Simulation summary

the transfer of one hydrogen atom from (CH3)3CNH2* to the surface, leaving CH3C(CH2)(CH3)NH2*, on Mo(110) initially covered with 2.3 Cp rings/nm² (1.75 nm² cell) was studied in optB88-vdW//rev-vdW-DF2 (remark: the same calculation in rev-vdW-DF2 missed its lab check on clean surfaces' barriers; the clean surface's cell may differ in width), where its energy of the transition state less that on the clean surface, both relative to the gas equals 0.34 eV. Within optB88-vdW//rev-vdW-DF2, the reaction Ir(hfac)(CO)2* → Ir(CO)2* + hfac* on Ir(211) precovered with 7.7 O per nm² (1.82 nm² cell, hfac: hexafluoroacetylacetonate) (remark: the same calculation in rev-vdW-DF2 missed its lab check on clean surfaces' barriers; it binds differently on the clean surface) is found to have an energy of the transition state less that on the clean surface, both relative to the gas of 3.24 eV. Si2H6* → SiH3SiH2* + H* on Co/Si-terminated CoSi(100) with 1.3 iPr-amd per nm² (1.56 nm² cell, iPr-amd: N,N'-diisopropylacetamidinate) was studied in rev-vdW-DF2 (remark: this method missed its lab check on clean surfaces' barriers; the clean surface's cell may differ in width), where its energy of the transition state less that on the clean surface, both relative to the gas equals 0.28 eV. Within RPBE//rev-vdW-DF2, the decomposition of Al(C2H5)3* to Al(C2H5)2* + C2H5* on amidinate-covered Al/Ni-terminated NiAl(110) at 0.6 iPr-amd/nm² (1.64 nm² cell, iPr-amd: N,N'-diisopropylacetamidinate) (remark: the clean surface's cell may differ in width) is found to have an energy of the transition state less that on the clean surface, both relative to the gas of 0.15 eV. Within r²SCAN+rVV10//rev-vdW-DF2, the reaction Si3H8* → SiH3SiH2* + SiH3* on Ni/Si-terminated NiSi(111) precovered with 1.9 (EtCp) per nm² (1.54 nm² cell) (remark: the same calculation in rev-vdW-DF2 missed its lab check on clean surfaces' barriers; the barrier may be too high, as the path starts above the reactants' lowest state; the saddle has no imaginary mode on a rigid slab; an earlier saddle may be higher; the clean surface's value is doubtful; the clean surface's cell may differ in width) is found to have an energy of the transition state less that on the clean surface, both relative to the gas of 0.24 eV. the dissociation of Ru(acac)3* into Ru(acac)2* and acac* on Ru(0001) with 15.7 preadsorbed Zn atoms per nm² (1.59 nm² cell, acac: acetylacetonate) was studied in optB88-vdW//rev-vdW-DF2 (remark: the same calculation in rev-vdW-DF2 missed its lab check on clean surfaces' barriers; DFT didn't follow the whole path; it binds differently on the clean surface; the clean surface's value is doubtful), where its energy of the transition state less that on the clean surface, both relative to the gas equals 2.68 eV. the reaction Rh(EtCp)(CO)2* → Rh(cyclo[C(CHCH3)CHCHCHCH])(CO)2* + H* on Rh(111) precovered with 1.3 (EtCp) per nm² (1.57 nm² cell) was studied in optB88-vdW//rev-vdW-DF2 (remark: the same calculation in rev-vdW-DF2 missed its lab check on clean surfaces' barriers; the clean surface's value is doubtful), where its energy of the transition state less that on the clean surface, both relative to the gas equals -0.10 eV. Within rev-vdW-DF2, the reaction SiH2Cl2* → SiH2Cl* + Cl* on Si-terminated C54-TiSi2(111) precovered with 4.4 CH3CH(CH3)O per nm² (1.36 nm² cell) (remark: this method missed its lab check on clean surfaces' barriers; the layer has a lower arrangement that the search missed; the surface itself rearranges; counts from the reactant's rearranged layer; the top may be too high, as its layer is in a higher form than the reactant's; the search may have missed a lower arrangement of the layer; getting through the layer probably has a higher barrier; it binds differently on the clean surface; the clean surface's value is doubtful) is found to have an energy of the transition state less that on the clean surface, both relative to the gas of 1.33 eV. Within optB88-vdW//rev-vdW-DF2, the reaction W(CH3)6* → W(CH2)(CH3)5* + H* on Si-terminated tetragonal WSi2(112) precovered with 4.8 CH3 per nm² (1.24 nm² cell) (remark: the same calculation in rev-vdW-DF2 missed its lab check on clean surfaces' barriers; a lower path, on which other bonds change too, may exist; the clean surface's value is doubtful) is found to have an energy of the transition state less that on the clean surface, both relative to the gas of 1.74 eV. Within optB88-vdW//rev-vdW-DF2, the elementary step Si3H8* → SiH3SiH2SiH2* + H* on tetragonal MoSi2(112) (Si termination) with CO pre-adsorbed at 9.7 per nm² (1.24 nm² cell) (remark: the same calculation in rev-vdW-DF2 missed its lab check on clean surfaces' barriers; the layer has a lower arrangement that the search missed; the surface itself rearranges; counts from the reactant's rearranged layer; the top may be too high, as its layer is in a higher form than the reactant's; may include a further rebuilding of the surface; it binds differently on the clean surface; the top lies below the separated reactants or products) is found to have an energy of the transition state less that on the clean surface, both relative to the gas of 0.37 eV. Within optB88-vdW//rev-vdW-DF2, the reaction AlCl3* → AlCl2* + Cl* on Al-terminated RuAl(100) precovered with 2.5 acac per nm² (1.61 nm² cell, acac: acetylacetonate) (remark: the same calculation in rev-vdW-DF2 missed its lab check on clean surfaces' barriers; the saddle has no imaginary mode on a rigid slab; it binds differently on the clean surface; the clean surface's cell may differ in width; the clean surface's value is doubtful) is found to have an energy of the transition state less that on the clean surface, both relative to the gas of -0.08 eV. Within r²SCAN+rVV10//rev-vdW-DF2, the reaction SiH2I2* → SiH2I* + I* on Si-terminated MnP-type RhSi(011) (axes b < a < c) precovered with 4.4 PF3 per nm² (1.58 nm² cell) (remark: the same calculation in rev-vdW-DF2 missed its lab check on clean surfaces' barriers; it binds differently on the clean surface) is found to have an energy of the transition state less that on the clean surface, both relative to the gas of 0.95 eV. Within r²SCAN+rVV10//rev-vdW-DF2, the reaction Si2H6* → 2 SiH3* on Si-terminated CoSi2(111) precovered with 2.7 (Cp) per nm² (1.49 nm² cell) (remark: the same calculation in rev-vdW-DF2 missed its lab check on clean surfaces' barriers; the barrier may be far too high, as the path may not begin at the reactant's lowest pose; the layer rearranges into a higher form than its reference, and a lower one may exist; the search may have missed a lower arrangement of the layer; the clean surface's cell may differ in width) is found to have an energy of the transition state less that on the clean surface, both relative to the gas of 1.27 eV. the reaction Ni(CH2CHCH2)(Cp)* → Ni(CH2CHCH2)* + (Cp)* on Ni-terminated δ-Ni2Si(100) (axes b < a < c) precovered with 7.6 H per nm² (1.05 nm² cell) was studied in r²SCAN+rVV10//rev-vdW-DF2 (remark: the same calculation in rev-vdW-DF2 missed its lab check on clean surfaces' barriers; the layer rearranges into a higher form than its reference, and a lower one may exist; it binds differently on the clean surface), where its energy of the transition state less that on the clean surface, both relative to the gas equals 1.17 eV.